At the r²SCAN+rVV10 level, the reaction [C6H13S]* + MoO2Cl2 → Cl* + [C6H13S]MoO2Cl* at a full inhibitor layer of hexanethiol (bound by HexSH → C6H13S* + ½ H2; 5.9 per nm²) on Mo (110), bare (A = 1.54 nm² per cell) (remark: other bonds change too) shows a q<sub>B</sub>(reacting S, TS) from Bader charge analysis of -0.61 e and a q<sub>B</sub>(reacting Cl, TS) from Bader charge analysis of -0.64 e.
According to r²SCAN+rVV10, the reaction C4H9S* → C4H8 + SH* at a full inhibitor layer of butanethiol (bound by BuSH → C4H9S* + ½ H2; 5.7 per nm²) on Ir (111), bare (A = 1.59 nm² per cell) (remark: a structure isn't fully relaxed) has a q<sub>B</sub>(reacting S, TS) from Bader charge analysis of -0.37 e and a q<sub>B</sub>(reacting H, TS) from Bader charge analysis of 0.17 e.
According to r²SCAN+rVV10, the reaction [C2H5S2]* + Ru(tmm)(CO)3 → [C2H5S2]Ru(tmm)(CO)2* + CO (Ru(tmm)(CO)3 = tricarbonyl(trimethylenemethane)ruthenium) at a full inhibitor layer of 1,2-ethanedithiol (bound by ethanedithiol + NH2* → C2H5S2* + NH3; 3.4 per nm²), less one molecule per cell, on amorphous Si<sub>3</sub>N<sub>4</sub> film surface with NH<sub>2</sub> and NH site densities of 4.3 and 4.3 nm⁻², respectively (A = 1.16 nm² per cell) (remark: an unconfirmed saddle; one patch of a glass that a learned potential made; the reference layer relaxed to a lower form; the slab has a lower form) has a q<sub>B</sub>(reacting S, TS) from Bader charge analysis of 0.02 e, a q<sub>B</sub>(reacting Ru, TS) from Bader charge analysis of 0.85 e and a q<sub>B</sub>(reacting C, TS) from Bader charge analysis of 1.10 e.
According to r²SCAN+rVV10, the reaction [C4H9S]* + Ru(tmm)(CO)3 → [C4H9S]Ru(tmm)(CO)2* + CO (Ru(tmm)(CO)3 = tricarbonyl(trimethylenemethane)ruthenium) at a full inhibitor layer of butanethiol (bound by BuSH → C4H9S* + H*; 0.7 per nm²) on dried amorphous SiO2, with strained, exposed Si and 1.4 free OH per nm² (1.45 nm² cell) (remark: an unconfirmed saddle; one patch of a glass that a learned potential made; the slab has a lower form) has a q<sub>B</sub>(reacting S, TS) from Bader charge analysis of -0.78 e, a q<sub>B</sub>(reacting Ru, TS) from Bader charge analysis of 0.84 e and a q<sub>B</sub>(reacting C, TS) from Bader charge analysis of 1.12 e.